Simulation summary

DFT-HSE06 gives NH4MnPO4·H2O (Pmn21) a theoretical band gap of 4.9 eV.